Simulation summary

Within DFT-PBE, zinc-blende Sn0.5Ge0.5 (110) (film thickness: 8.8 Å, termination: H) is found to have an electron affinity of 3.97 eV.